Computed values

Formula; Space group; System; Theory; EC − ED (DD-RSH-CAM) [eV]; DD-RSH-CAM acceptor ionisation energy of the defect, measured from the valence band edge [eV]; Deepest defect level from the nearest band edge (DD-RSH-CAM) [eV]
N2SeS2O2; C2/c; As on S's site; the study of a defect in DD-RSH-CAM (with r2SCAN+rVV10's lattice and size correction); 2.73; 1.87; 1.76